Computed values

PtCr [P4/mmm], -1% uniaxial strain parallel to [001]; LDA; magnetic moment: 0.00 μB/atom
PTlF6 [R-3]; optB88-vdW; hole mass (harmonic mean over directions): 4.103 m_e
PtNi3 [I4/mmm]; HSE06; magnetic moment: 0.78 μB/atom [lab value: Ni0.75Pt0.25 (alloy): saturation moment per atom 0.44 μB]
Pb5GeO8 [P-1], (001) plane strained biaxially by -1%; r2SCAN+rVV10; lattice constant a: 5.177 Å; lattice constant b: 5.403 Å; lattice constant c: 8.101 Å; density: 9.307 g/cm³; mean distance to the nearest neighbour: 2.040 Å; shortest distance from Pb to its first shell of neighbours: 2.131 Å
CoAuCuBi3 [P-3m1]; PET-MAD-S 1.6 (machine-learned potential); volume: 21.8 Å³/atom
cubic TiSrO3 [Pm-3m]; HSE06+BSE; reflectance at 589 nm: 18.95 %; refractive index at 589 nm: 2.542 [lab value: refractive index 2.38 (cubic perovskite, at 633 nm, 298 K)]
AlTi4N3 MAX phase; HSE06; formation energy: -1.59 eV/atom
high-temperature WLa2O6, -2.25% (001) biaxial strain, out-of-plane dimension fixed; HISS; calculated band gap: 5.14 eV